Compound, Space group, System, Functional, Remark, Result
Ag2TiSSe2, Cmc21, -, GGA-PBEsol, doubtful: the gap is so narrow that the bands may be inverted, reciprocal of the direction-averaged inverse hole effective mass 0.380 m₀
K2I3BrF2, "I4mm, No. 107", -, r²SCAN+D3(BJ), -, reciprocal of the direction-averaged inverse hole effective mass 1.081 m₀
delafossite CuScO2, R-3m, -, r²SCAN, doubtful, reciprocal of the direction-averaged inverse hole effective mass 0.970 m₀
Rb2CaMgSb2, "I4mm, No. 107", -, r²SCAN, doubtful, reciprocal of the direction-averaged inverse hole effective mass 1.467 m₀
anticotunnite Li2O, -, -, AM05, doubtful, reciprocal of the direction-averaged inverse hole effective mass 1.520 m₀
KNaZnCdSbP, "P3m1, No. 156", -, r²SCAN+D3(BJ), -, reciprocal of the direction-averaged inverse hole effective mass 0.151 m₀
ZnTa2O6, C2, "+2.4% biaxial strain in the (001) plane, other dimensions held", GGA-PBEsol, -, "reciprocal of the direction-averaged inverse hole effective mass 1.979 m₀; strain energy E_s 12.86 meV atom⁻¹; average in-plane normal stress (+ tensile, − compressive) 7.114 GPa"
KNaNb2O6, "Cm, No. 8", -, GGA-PBEsol, doubtful, reciprocal of the direction-averaged inverse hole effective mass 1.524 m₀